Computed values

La2MgNi2 (#127) by r2SCAN meta-GGA -> magnetic moment per atom 0.00 μ_B/atom
CaOsB (#129) by r2SCAN meta-GGA -> magnetic moment per atom 0.00 μ_B/atom
Cu4TiSe4 (P-43m) by r2SCAN meta-GGA -> magnetic moment per atom 0.00 μ_B/atom
TlY(CO3)2 (#148) by r2SCAN meta-GGA -> magnetic moment per atom 0.00 μ_B/atom
ordered Sn0.5Ge0.5Te (#160) by r²SCAN+rVV10 -> magnetic moment per atom 0.00 μ_B/atom
Ca2Ag2Be15 (#166) by r2SCAN meta-GGA -> magnetic moment per atom 0.00 μ_B/atom
Th4Si3Te2 (#164) by r2SCAN meta-GGA -> magnetic moment per atom 0.00 μ_B/atom
Ag2PtBr6 (#149) by r²SCAN+rVV10 -> magnetic moment per atom 0.00 μ_B/atom